- ReW4 (R-3m, No. 166): SCAN average DOS within approximately ±0.2 eV of the Fermi level 0.582 states/eV per atom